First-principles data

We ran HSE06 hybrid DFT on RbMgSbI6 (space group P312) and found that its calculated E_g^dir is 3.192 eV.
When CsGaSbH (space group P3m1) is calculated with TASK (remark: doubtful), the hole effective mass (harmonic mean over directions) is 0.153 m_0.
We ran r2SCAN meta-GGA on LaCuSb (space group P-6m2) (on the lattice of LaPtSb) and found that its lowest zone-center optical phonon frequency (negative if imaginary) is 46.17 cm⁻¹.
When ordered Fe5Si0.5Ge0.5 (space group C2/m) is calculated with r2SCAN meta-GGA (remark: doubtful), the mean atomic volume is 12 A^3/atom.
We ran r2SCAN meta-GGA on VNbP2 (space group Pmc2_1) and found that its electron-phonon mass enhancement parameter λ is 0.408 and its 300 K electron mean free path is 3.500 nm.
When GaBNSb (space group P3m1) (+3.6% biaxial strain in the (0001) plane, other dimensions held) is calculated with HISS, the electronic DOS in a window of about ±0.2 eV centered on the Fermi energy is 0.089 states/eV per atom.
We ran r2SCAN meta-GGA on ordered PbS0.375Se0.5Te0.125 (space group R3m) (remark: doubtful) and found that its electron effective mass m* is 0.17 m_0.
When CdNiSnSe4 (space group I-4) is calculated with r2SCAN meta-GGA (remark: not the ground state; doubtful: the run may have ended in a false, metastable or unconverged electronic or spin state), the lowest zone-center optical phonon frequency (negative if imaginary) is -666.5 cm⁻¹.
When FrCsPb2F6 (space group Fm-3m) is calculated with MS-PBEl, the hole effective mass (harmonic mean over directions) is 0.372 m_0.
When orthorhombic SnS (space group Pnma) (+2% biaxial strain in the (100) plane) is calculated with r2SCAN meta-GGA, the calculated E_g^dir is 1.553 eV. Experiment gives unstrained SnS (orthorhombic, Pnma) a smallest direct gap of 1.3 eV (bulk).
We ran DFT-LDA on Pb2SiC3 (space group P3m1) and found that its mean atomic volume is 15 A^3/atom.
We ran OFR2 on MgZn2Se3 (space group P31m) and found that its mean atomic volume is 23 A^3/atom.
When Cu2SiTe3 (space group Imm2) is calculated with PET-OMAD-S (machine-learned potential), the formation energy per atom is 0.0 eV/atom.
We ran PET-MAD-S 1.6 (machine-learned potential) on Cd2Sn2BiAs3 (space group C2) (remark: without LO-TO splitting) and found that its ω_max(Γ) is 214 cm⁻¹.
We ran LAK on B2AlInPAs3 (space group Cm) (remark: doubtful: it includes the strain energy of another functional's geometry) and found that its formation energy per atom is 0.0 eV/atom.
When HfCo3B (space group Pm-3m) is calculated with MACE-MPA-0 (machine-learned potential), the lowest zone-center optical phonon frequency (negative if imaginary) is 112.0 cm⁻¹.
When ordered In0.25Ga0.75As0.5Sb0.5 (space group Pm) is calculated with DFT (PBEsol), the mean atomic volume is 27 A^3/atom.
When Fe2BiNbO6 (space group R3) is calculated with optB86b-vdW+U, the magnetic moment is 0.8 μB per atom.
We ran DFT (PBEsol) on Au3Si (space group Pmm2) and found that its mean atomic volume is 17 A^3/atom.
We ran r²SCAN+rVV10 on Zr3S2Te4 (space group P3m1) and found that its electronic DOS in a window of about ±0.2 eV centered on the Fermi energy is 0.156 states/eV per atom, its G_Hill is 20.17 GPa, its Hill-averaged Young's modulus is 49.34 GPa, its elastic stiffness coefficient c11 is 90.80 GPa, its elastic stiffness coefficient c12 is 19.73 GPa and its elastic stiffness coefficient c13 is 10.41 GPa.
We ran r2SCAN meta-GGA on CuInSO (space group C2/m) and found that its formation energy per atom is -0.9 eV/atom.
We ran r²SCAN+rVV10 on TaRhNiAu (space group I-4m2) and found that its formation energy per atom is -0.3 eV/atom.
We ran PET-MAD-S 1.6+D3(BJ) (machine-learned potential) on CdSiN2 (space group I-42d) (-1.2% biaxial strain in the (001) plane) and found that its lowest zone-center optical phonon frequency (negative if imaginary) is 125.0 cm⁻¹.
When Ti2Pt2NiCuAl2 (space group P-4m2) (at 10 GPa) is calculated with DFT-LDA, the electronic DOS in a window of about ±0.2 eV centered on the Fermi energy is 0.620 states/eV per atom.